Calculated properties

crystal	symmetry	method	formation energy from the elements [eV/atom]
LiBeSb	P6_3mc, No. 186	r2SCAN+rVV10	-0.33
Li6O2(O2)	C2/m, No. 12	DFT-r2SCAN	-1.77